formula; symmetry; case; functional; result
orthorhombic IrNiGe2; Pmc21; -; DFT-HSE06; average volume per atom 14.3 Å³ per atom
VCrC; P3m1; on the lattice of HfCrC; AM05; "DOS within ~0.2 eV of EF 0.612 states/eV per atom; mean magnitude of the group velocity on the Fermi surface 2.821 10⁵ m/s"
tetragonal Ag2SbAlS4; I-4; -; DFT-HSE06; formation energy per atom -0.45 eV/atom
orthorhombic MgRhZn; Imma; -; DFT (LDA); computed E_gap 0.00 eV